[r²SCAN] ferroelectric LiNbO3, neutral Nb antisite on the Li site, 40-atom cell: net spin moment of the cell = 2 μB, largest spin moment on one atom = 0.527 μB
[WC] TiSi2-type TiGe2, (100) surface plane, 3.8 Å film: work function = 4.15 eV
[PBE] Te2Se (P1): density = 5.751 g/cm³, mean distance to the nearest neighbour = 2.678 Å, mean distance from Te to its 2 nearest neighbours = 2.771 Å, mean distance from Se to its 2 nearest neighbours = 2.678 Å
[PBEsol] orthorhombic ordered W0.5Mo0.5 (Imma): lattice constant a = 3.140 Å, lattice constant b = 4.445 Å, lattice constant c = 8.892 Å, density = 14.98 g/cm³, mean distance to the nearest neighbour = 2.720 Å, shortest distance between two atoms = 2.720 Å